Computed values

[LDA] Sc4CuPd3 (P4/mmm) (remark: doubtful): density of states within about 0.2 eV of the Fermi level = 0.650 states/eV per atom
[rMGGAC] orthorhombic CoP: density of states within about 0.2 eV of the Fermi level = 0.493 states/eV per atom